First-principles data

Ba<sub>2</sub>Pd<sub>4</sub>ScSn<sub>3</sub> (space group #115), neutral Pd vacancy (site 3 of 3), periodic cell with 30 atoms
functional: HSE06
average DOS within approximately ±0.4 eV of the Fermi level: 0.504 states/eV per atom